compound & space group & system & method & result & experiment \\
\hline
Ga3AlP2As2 & Pm & under +1.6% of biaxial strain in the (001) plane (on the ordered crystal's own axes) & PBE & unit cell dimension a 5.703 Å; b 4.040 Å; lattice parameter c 7.899 Å & - \\
InScMgC2 & P-4m2 & - & PBEsol & polycrystalline shear modulus in the Voigt-Reuss-Hill approximation 38.78 GPa; E_Hill 101.4 GPa; single-crystal elastic constant C11 136.5 GPa; single-crystal elastic constant C12 95.61 GPa; single-crystal elastic constant C13 26.39 GPa; single-crystal elastic constant C33 217.6 GPa & - \\
SnGeN2 & Ima2 & - & optB88-vdW & calculated E_gap 0.96 eV & - \\
Zn3CdMg2O6 & R3 & - & HSE06 & calculated E_gap 2.92 eV & - \\
NbTa2N3 & P-62c & - & PBEsol & formation energy -1.34 eV per atom & - \\
GaHgScO4 & R3m & (11-20) surface plane, 8.3 Å thick film & PBE & conduction band minimum below the vacuum level 4.09 eV & - \\
Bi2ScLiO7 & C2 & N replacing O (site 3 of 4), 4.76% N doping & PBEsol & calculated largest Eg near the Fermi energy 0.354 eV; calculated energy of the lowest unoccupied state relative to the highest occupied state 0.354 eV & - \\
chalcopyrite ZnGeP2 & - & - & PBEsol & highest Γ-point phonon frequency of the simulation cell 385.8 cm⁻¹ & - \\
Cr2MnO4 & I4_1md & - & PBEsol & largest atomic spin magnetic moment 4.198 μB & - \\
HfMgO3 & R3c & - & r2SCAN & atomic volume 11.2 Å3/atom & - \\
Ta2YLaO8 & P2 & - & MACE-MPA-0 (machine-learned potential) & polycrystalline transverse sound velocity 2.789 km s⁻¹; Debye temperature ΘD from the average sound velocity 390.3 K & - \\
TiS2 & P-3m1 & - & PBE+D3(BJ) & formation energy -1.41 eV per atom & formation enthalpy = -97.3 kcal/mol (α, 298 K) \\
La2Cl3Br3 & Pm & Se replacing Cl (next to 4 Br, 4 Cl and 3 La), 8.33% Se doping & PBE+D3(BJ) & total spin moment ms of the cell 1 μB; largest atomic spin magnetic moment 0.821 μB & - \\
β-Ga2O3 & C2/m & (100) surface plane, 6.0 Å thick film & PBE0@PBE & calculated E_gap 4.72 eV & bulk Ga2O3 (β, C2/m): optical gap = 4.7 eV (single crystal, (100) face, UV transmission) \\
GaBi & P4/nmm & - & PBE & atomic volume 27.6 Å3/atom & - \\
WNbSe4 & Cm & - & PBE+D3(BJ) & mean spacing of neighbouring layers 6.221 Å & - \\